Computed values

compound & functional & remark & result \\
\hline
Co2FeAl(100) grown on CaS(100) & r2SCAN+rVV10 & this method failed a lab check: work of separation & work of separation 1.23 J m⁻² \\
interface between Ti and ZnO(000-1) & r2SCAN with HSE06 band edges & this method failed its lab check & Schottky barrier height for electrons -0.80 eV; Schottky barrier height for holes 3.30 eV \\